Relaxed structures from a DFT study of the P vacancy at the P core of the 90° Shockley partial in InP (F-43m)

They can include metastable forms and reference structures, such as a clean host or a free molecule. Learned potentials proposed many of the starting structures, and made any amorphous part.

The defect in the dipole's cell (In288P287, charge -1), relaxed in r2SCAN:
575
Lattice="20.4103 -20.5032 0.021 22.9027 20.5032 -0.0398 0 0 16.707" pbc="T T T"
P 21.215 -17.527 0.023
In 23.611 -16.669 0.02
P 16.282 -14.089 0.019
In 18.699 -13.238 0.016
P 11.421 -10.662 0.024
P 18.676 -10.674 0.008
In 8.95 -6.372 0.022
P 8.849 -3.816 0.022
In 3.955 -2.985 0.02
P 39.615 -0.433 0.011
In 1.095 0.42 0.027
In 8.186 0.4 0.042
In 37.163 0.397 0.041
P 36.88 2.963 0.003
In 31.92 3.791 0.05
In 17.384 3.906 -0.014
In 39.29 3.851 -0.01
P 24.611 6.415 -0.016
P 31.899 6.366 0.017
P 17.445 6.451 -0.004
In 19.836 7.29 -0.014
In 27.039 7.25 -0.008
In 34.321 7.256 -0.005
P 19.838 9.843 0
P 27.059 9.815 -0.008
In 15.03 10.652 0.027
In 22.237 10.697 -0.011
In 29.481 10.668 0.011
P 29.44 13.235 -0.008
P 22.175 13.254 -0.005
In 17.355 14.082 0.021
In 24.583 14.102 -0.013
P 24.444 16.658 -0.019
In 19.593 17.526 0.011
P 37.629 -3.867 0.071
P 3.524 -0.447 0.081
P 14.973 13.209 0.087
In 33.025 -3.472 0.15
In 14.554 0.594 0.192
In 33.173 0.262 1.424
In 12.063 0.592 1.461
P 12.754 -3.72 1.93
In 12.671 -6.299 2.033
P 30.504 -0.541 1.952
P 22.989 -0.425 2.046
In 25.449 0.43 1.983
P 11.432 3.037 2.011
P 25.74 2.984 2.043
In 28.211 3.791 2.037
In 6.757 3.89 2.036
In 13.793 3.943 2.041
In 9.069 7.277 2.025
P 17.621 -17.501 2.115
In 20.03 -16.65 2.113
P 19.915 -14.093 2.101
P 27.086 -14.066 2.065
In 15.046 -13.249 2.11
In 22.319 -13.242 2.095
P 15.044 -10.671 2.098
P 22.287 -10.682 2.088
P 29.45 -10.683 2.067
In 31.859 -9.89 2.079
In 10.217 -9.771 2.121
In 17.469 -9.815 2.098
In 24.686 -9.818 2.085
P 24.727 -7.261 2.078
P 31.829 -7.349 2.079
P 10.231 -7.182 2.108
P 17.521 -7.248 2.098
In 19.948 -6.397 2.088
In 27.128 -6.407 2.079
P 5.217 -3.823 2.119
P 20.109 -3.837 2.088
P 27.272 -3.85 2.056
In 22.537 -2.961 2.067
In 29.677 -2.985 2.085
In 7.641 -2.92 2.149
In 15.283 -2.926 2.055
In 36.434 -2.933 2.132
P 15.917 -0.44 2.112
P 35.809 -0.448 2.075
In 4.778 0.424 2.144
In 18.292 0.429 2.097
In 40.822 0.447 2.078
P 33.156 2.795 2.098
P 4.393 2.972 2.082
P 18.516 2.988 2.072
In 35.584 3.761 2.079
In 20.911 3.858 2.07
P 21.01 6.416 2.075
P 28.265 6.366 2.067
P 35.531 6.351 2.076
P 13.844 6.477 2.072
In 30.707 7.2 2.134
In 16.246 7.276 2.082
In 23.414 7.278 2.073
P 16.24 9.825 2.102
P 23.438 9.839 2.079
P 30.715 9.793 2.096
In 18.63 10.681 2.087
In 25.852 10.69 2.079
P 18.569 13.235 2.095
P 25.809 13.253 2.079
In 20.958 14.099 2.083
In 28.227 14.119 2.083
P 20.816 16.653 2.081
In 23.207 17.513 2.068
P 22.824 20.058 2.068
In 34.182 -6.431 2.201
P 7.234 -0.381 2.259
P 34.074 -3.836 2.373
P 12.324 -0.42 3.855
In 29.087 0.359 3.943
P 23.708 -3.84 4.148
In 26.118 -2.971 4.13
In 11.644 -2.886 4.089
P 26.607 -0.448 4.067
P 39.611 -0.417 4.142
In 37.144 0.449 4.078
P 29.415 2.903 4.135
P 14.931 2.974 4.112
P 22.104 2.991 4.149
P 7.88 3.1 4.146
In 10.271 3.934 4.11
In 24.529 3.85 4.13
P 10.261 6.477 4.114
In 27.053 7.261 4.148
P 21.226 -17.52 4.2
In 23.626 -16.666 4.194
P 16.29 -14.087 4.194
P 23.508 -14.11 4.183
In 25.902 -13.256 4.171
In 18.706 -13.238 4.189
P 11.421 -10.691 4.199
P 18.683 -10.678 4.181
P 25.854 -10.704 4.169
In 28.25 -9.875 4.16
In 13.832 -9.771 4.178
In 21.094 -9.825 4.176
P 21.145 -7.266 4.169
P 28.246 -7.334 4.165
P 13.859 -7.184 4.155
In 30.653 -6.576 4.182
In 16.31 -6.363 4.182
In 23.55 -6.396 4.162
In 9.028 -6.243 4.199
P 30.635 -4.061 4.165
P 37.655 -3.856 4.183
P 16.435 -3.799 4.186
P 9.063 -3.635 4.206
In 3.929 -2.995 4.197
In 18.904 -2.96 4.168
P 3.53 -0.451 4.188
P 19.381 -0.429 4.222
In 1.122 0.43 4.173
In 14.723 0.4 4.188
In 21.817 0.437 4.157
P 36.872 3.001 4.174
In 31.941 3.564 4.249
In 17.318 3.837 4.151
In 39.294 3.855 4.161
P 31.923 6.218 4.197
P 17.411 6.398 4.166
P 24.627 6.415 4.15
In 34.308 7.218 4.169
In 12.657 7.291 4.159
In 19.807 7.259 4.161
P 12.64 9.832 4.162
P 19.823 9.817 4.168
P 27.086 9.835 4.159
In 15.036 10.658 4.182
In 22.222 10.681 4.166
In 29.511 10.715 4.17
P 14.999 13.209 4.221
P 22.164 13.239 4.168
P 29.509 13.301 4.163
In 17.374 14.096 4.176
In 24.569 14.091 4.164
P 24.426 16.647 4.158
In 19.609 17.543 4.157
In 8.356 0.58 4.389
In 32.85 -2.96 4.539
P 32.198 -0.533 5.17
In 10.846 0.582 5.653
P 30.155 -0.668 6.01
P 27.164 -3.913 6.246
P 20.114 -3.843 6.242
In 29.552 -3.141 6.244
In 22.541 -2.969 6.233
P 36.16 -0.474 6.221
P 23.007 -0.436 6.226
In 25.44 0.439 6.167
In 40.845 0.442 6.216
P 11.438 3.032 6.173
P 18.494 2.982 6.241
P 25.723 2.991 6.22
In 20.902 3.844 6.231
In 28.175 3.816 6.197
In 13.828 3.856 6.215
P 13.839 6.413 6.227
P 21.005 6.407 6.245
P 28.257 6.384 6.235
In 30.704 7.2 6.246
In 9.067 7.271 6.215
In 23.412 7.264 6.237
In 25.848 10.674 6.245
P 25.797 13.236 6.248
In 28.214 14.096 6.244
P 20.816 16.656 6.244
In 23.208 17.52 6.247
P 22.866 20.072 6.235
P 17.608 -17.509 6.295
In 20.021 -16.66 6.29
P 19.907 -14.101 6.281
P 27.083 -14.072 6.274
In 22.314 -13.253 6.274
In 15.073 -13.221 6.28
P 15.054 -10.652 6.263
P 22.276 -10.695 6.267
P 29.449 -10.686 6.251
In 31.851 -9.877 6.277
In 10.216 -9.778 6.281
In 17.479 -9.811 6.267
In 24.673 -9.836 6.255
P 17.531 -7.25 6.255
P 24.698 -7.284 6.255
P 31.845 -7.34 6.283
P 10.228 -7.187 6.283
In 27.098 -6.46 6.254
In 34.228 -6.5 6.348
In 19.954 -6.398 6.255
In 12.668 -6.302 6.266
P 5.194 -3.853 6.274
P 12.74 -3.716 6.271
In 36.511 -3.012 6.292
In 7.606 -2.927 6.272
In 15.249 -2.911 6.295
P 6.986 -0.438 6.323
In 4.615 0.417 6.313
In 18.134 0.435 6.294
P 4.381 2.977 6.27
In 35.655 3.838 6.293
In 6.756 3.88 6.262
P 35.563 6.404 6.265
In 16.229 7.263 6.25
P 16.231 9.817 6.266
P 23.433 9.826 6.25
P 30.713 9.793 6.251
In 18.626 10.668 6.253
P 18.572 13.221 6.254
In 20.959 14.1 6.255
P 34.193 -3.967 6.434
P 15.672 -0.375 6.41
P 33.259 2.894 6.419
In 33.825 0.386 6.853
P 10.573 -0.439 8.033
P 26.621 -0.438 8.246
In 29.104 0.411 8.166
In 25.894 -13.209 8.347
P 25.87 -10.66 8.345
In 28.275 -9.828 8.337
P 28.3 -7.275 8.341
P 13.892 -7.229 8.33
In 16.332 -6.394 8.348
In 23.538 -6.4 8.343
P 30.79 -3.884 8.343
P 16.487 -3.839 8.339
P 23.68 -3.84 8.335
In 18.933 -2.98 8.335
In 26.085 -2.962 8.323
In 11.267 -2.908 8.263
P 19.388 -0.447 8.326
P 39.751 -0.449 8.34
In 21.801 0.441 8.293
In 37.358 0.403 8.262
P 7.935 2.974 8.327
P 22.088 2.992 8.322
P 29.4 2.956 8.288
P 15.011 3.106 8.326
In 10.296 3.885 8.273
In 17.386 3.907 8.333
In 24.513 3.853 8.307
P 10.256 6.433 8.295
P 24.612 6.412 8.328
P 17.443 6.453 8.337
In 12.658 7.241 8.315
In 27.04 7.247 8.325
In 19.836 7.291 8.336
P 12.648 9.782 8.323
P 19.834 9.844 8.346
P 27.057 9.812 8.337
In 22.235 10.694 8.34
In 29.482 10.659 8.34
P 29.439 13.228 8.337
P 22.172 13.252 8.345
In 24.58 14.099 8.34
P 24.442 16.655 8.336
In 19.631 17.499 8.349
P 21.219 -17.524 8.382
In 23.615 -16.664 8.376
P 16.281 -14.089 8.375
P 23.511 -14.104 8.363
In 18.7 -13.239 8.371
P 11.417 -10.672 8.379
P 18.673 -10.677 8.361
In 13.84 -9.801 8.357
In 21.086 -9.825 8.355
P 21.13 -7.264 8.351
In 8.947 -6.373 8.372
In 30.701 -6.442 8.361
P 37.684 -3.922 8.37
P 8.846 -3.817 8.375
In 3.954 -2.988 8.374
P 3.532 -0.448 8.442
In 1.109 0.423 8.398
In 8.181 0.398 8.397
P 36.887 2.941 8.377
In 31.881 3.765 8.413
In 39.294 3.854 8.356
P 31.89 6.347 8.37
In 34.312 7.244 8.351
In 15.038 10.629 8.366
P 15 13.175 8.414
In 17.384 14.038 8.352
In 14.557 0.592 8.544
In 33.195 -3.082 8.598
P 33.953 -0.634 9.293
In 12.066 0.589 9.813
P 35.999 -0.625 10.193
P 12.756 -3.718 10.282
P 30.027 -0.506 10.332
In 25.376 0.445 10.321
P 27.081 -14.071 10.42
In 22.316 -13.247 10.449
P 22.28 -10.689 10.44
P 29.444 -10.695 10.42
In 31.856 -9.92 10.426
In 24.679 -9.827 10.435
P 31.841 -7.386 10.427
P 24.712 -7.272 10.428
In 19.935 -6.405 10.439
In 27.111 -6.428 10.419
In 12.672 -6.297 10.386
P 27.215 -3.871 10.405
P 20.087 -3.843 10.44
In 22.508 -2.966 10.416
In 29.611 -3.044 10.404
In 15.286 -2.925 10.408
P 22.94 -0.428 10.397
In 18.303 0.429 10.447
P 4.392 2.969 10.438
P 11.433 3.032 10.362
P 18.519 2.989 10.422
P 25.715 2.99 10.395
In 35.539 3.708 10.449
In 28.175 3.816 10.396
In 6.756 3.884 10.39
In 13.795 3.936 10.392
In 20.915 3.855 10.42
P 35.506 6.311 10.432
P 21.01 6.416 10.427
P 28.249 6.385 10.418
P 13.846 6.47 10.423
In 9.064 7.267 10.376
In 16.25 7.262 10.432
In 23.418 7.273 10.423
P 16.245 9.806 10.449
P 23.435 9.836 10.432
P 30.708 9.817 10.44
In 18.633 10.671 10.443
In 25.851 10.685 10.429
P 25.805 13.249 10.433
In 20.962 14.089 10.441
In 28.224 14.114 10.431
P 20.823 16.644 10.443
In 23.212 17.508 10.428
P 22.826 20.054 10.439
P 17.623 -17.51 10.477
In 20.032 -16.655 10.472
P 19.91 -14.099 10.457
In 15.025 -13.272 10.463
P 15.032 -10.689 10.453
In 10.216 -9.766 10.471
In 17.458 -9.827 10.451
P 17.51 -7.259 10.451
P 10.23 -7.177 10.46
In 34.218 -6.554 10.55
P 5.213 -3.827 10.473
In 36.514 -3.136 10.48
In 7.638 -2.922 10.503
P 15.926 -0.439 10.464
In 4.774 0.421 10.509
In 40.825 0.442 10.462
In 30.683 7.234 10.459
P 18.573 13.223 10.455
P 7.231 -0.384 10.616
P 33.025 2.883 10.567
P 34.166 -4.024 10.719
In 32.329 0.418 10.96
P 12.33 -0.419 12.207
In 11.646 -2.884 12.442
In 28.816 0.424 12.362
In 23.626 -16.671 12.55
P 16.27 -14.111 12.547
P 23.503 -14.116 12.537
In 18.69 -13.255 12.542
In 25.897 -13.264 12.525
P 18.67 -10.692 12.534
P 25.845 -10.712 12.521
In 28.241 -9.89 12.511
In 13.832 -9.769 12.532
In 21.082 -9.836 12.528
P 21.129 -7.277 12.521
P 28.232 -7.35 12.509
P 13.859 -7.182 12.508
In 30.645 -6.625 12.513
In 16.309 -6.363 12.537
In 23.531 -6.407 12.511
P 30.621 -4.106 12.465
P 23.667 -3.851 12.5
P 16.433 -3.799 12.542
In 18.901 -2.96 12.528
In 26.067 -2.986 12.481
P 26.433 -0.443 12.46
P 39.523 -0.439 12.479
In 14.73 0.4 12.541
In 21.812 0.438 12.529
In 37.024 0.406 12.479
P 29.357 2.94 12.509
P 14.934 2.974 12.467
P 22.099 2.99 12.507
P 36.84 2.959 12.527
P 7.88 3.094 12.499
In 17.322 3.835 12.506
In 24.522 3.85 12.496
In 39.275 3.829 12.512
In 10.271 3.926 12.462
P 17.412 6.397 12.524
P 24.624 6.414 12.508
P 10.258 6.468 12.466
In 34.31 7.232 12.524
In 12.656 7.272 12.511
In 19.808 7.258 12.518
In 27.049 7.265 12.512
P 12.642 9.81 12.512
P 19.821 9.818 12.533
P 27.083 9.838 12.515
In 15.05 10.598 12.548
In 22.222 10.679 12.524
In 29.504 10.726 12.522
P 22.161 13.238 12.533
P 29.507 13.309 12.515
In 24.568 14.088 12.522
P 24.421 16.644 12.523
In 19.618 17.53 12.522
P 21.228 -17.526 12.557
P 11.42 -10.681 12.551
In 9.029 -6.239 12.551
P 37.678 -3.893 12.599
P 9.065 -3.632 12.559
In 3.926 -2.999 12.555
P 3.518 -0.456 12.552
P 19.377 -0.429 12.583
In 1.106 0.422 12.551
P 31.877 6.355 12.573
P 15.026 13.135 12.588
In 17.385 14.058 12.555
In 8.361 0.575 12.743
In 31.849 3.774 12.65
In 32.892 -3.128 12.752
P 32.212 -0.663 13.388
In 10.85 0.581 14.006
P 30.156 -0.661 14.254
In 29.53 -3.143 14.499
P 11.438 3.031 14.528
P 17.599 -17.519 14.642
In 20.014 -16.669 14.64
P 19.898 -14.11 14.633
P 27.08 -14.078 14.627
In 22.305 -13.259 14.625
In 15.062 -13.233 14.634
P 15.05 -10.661 14.615
P 22.268 -10.7 14.619
P 29.442 -10.698 14.602
In 31.849 -9.904 14.623
In 10.219 -9.767 14.637
In 17.475 -9.817 14.621
In 24.665 -9.84 14.605
P 31.832 -7.366 14.626
P 17.529 -7.255 14.61
P 24.686 -7.287 14.602
P 10.23 -7.179 14.636
In 27.085 -6.463 14.591
In 19.953 -6.402 14.611
In 12.67 -6.298 14.62
P 5.197 -3.853 14.63
P 27.147 -3.911 14.582
P 20.112 -3.845 14.603
P 12.742 -3.713 14.625
In 22.538 -2.973 14.605
In 7.609 -2.927 14.626
P 36.004 -0.479 14.633
P 22.988 -0.437 14.613
In 40.744 0.424 14.589
In 25.41 0.451 14.61
P 4.383 2.974 14.624
P 18.494 2.983 14.6
P 25.709 2.998 14.596
In 20.902 3.843 14.593
In 28.16 3.822 14.599
In 35.603 3.813 14.64
In 6.757 3.875 14.615
In 13.829 3.854 14.57
P 13.84 6.412 14.585
P 21.005 6.406 14.603
P 28.246 6.392 14.608
P 35.551 6.387 14.612
In 9.065 7.259 14.566
In 16.232 7.254 14.616
In 23.413 7.264 14.597
In 30.672 7.262 14.645
P 16.234 9.806 14.649
P 23.435 9.826 14.607
P 30.703 9.837 14.618
In 18.625 10.67 14.623
In 25.85 10.674 14.605
P 18.567 13.226 14.648
P 25.8 13.235 14.605
In 20.954 14.105 14.62
In 28.216 14.095 14.601
P 20.802 16.664 14.624
In 23.197 17.523 14.61
P 22.798 20.071 14.593
In 34.227 -6.569 14.681
P 34.193 -4.01 14.73
In 36.502 -2.991 14.676
In 15.251 -2.909 14.652
P 6.989 -0.439 14.678
In 4.618 0.414 14.666
In 18.135 0.435 14.656
P 33.193 2.899 14.707
P 15.672 -0.373 14.767
In 33.61 0.356 15.257
P 10.576 -0.438 16.385
In 11.268 -2.907 16.617
P 26.728 -0.439 16.615
In 29.277 0.353 16.602
P 29.445 2.928 16.644
In 10.298 3.888 16.627
P 10.258 6.436 16.65
P 23.503 -14.11 16.715
In 25.886 -13.222 16.699
P 25.851 -10.675 16.697
In 28.254 -9.862 16.688
In 13.845 -9.796 16.709
In 21.089 -9.822 16.709
P 21.139 -7.26 16.705
P 28.242 -7.314 16.688
P 13.896 -7.225 16.683
In 30.637 -6.535 16.699
In 16.336 -6.391 16.703
In 23.549 -6.395 16.7
P 30.614 -3.975 16.651
P 16.49 -3.837 16.696
P 23.71 -3.835 16.693
In 18.936 -2.98 16.697
In 26.122 -2.952 16.69
P 19.384 -0.447 16.691
In 21.795 0.441 16.677
P 7.938 2.976 16.681
P 22.086 2.992 16.685
P 15.01 3.108 16.683
In 24.509 3.858 16.684
In 12.658 7.248 16.672
P 12.644 9.792 16.683
